Calculated properties

an O vacancy with added S near the interface of amorphous SiO2 on amorphous InGaZnO4 (model 2), 1.3 Å into the amorphous InGaZnO4 from interface 2
functional: HSE06 hybrid DFT
remark: one site in one model; a metastable level; the glass itself may hold the carrier; this method missed its lab check
trap energy E_T − E_V for the +1/0 transition, with respect to the a-InGaZnO4 valence band: 0.89 eV

an O vacancy with added S near the interface of amorphous Al2O3 on amorphous InGaZnO4, 0.7 Å into the amorphous InGaZnO4 from interface 2
functional: HSE06 hybrid DFT
remark: one site in one model; the glass itself may hold the carrier; includes a wider rearrangement of the stack; an unsure charge correction; this method missed its lab check
trap energy E_T − E_V for the +4/0 transition, with respect to the a-InGaZnO4 valence band: 1.95 eV